DFT results

According to PBEsol, Au2TiSe3 (space group Imm2) has a calculated direct band gap of 0.271 eV.

According to LDA+SOC, rock-salt sodium bromide (ε_[110] = +1%, uniaxial) has an orientationally averaged effective hole mass (harmonic average) of 0.976 m_e.

According to PBEsol, MgPdZn (space group Amm2) has a mean atomic volume of 15 Å3/atom.

According to HSE06+D3(BJ), S1 Te2 Ti1 (space group P2₁/m) has a calculated energy band gap of 0.0 eV.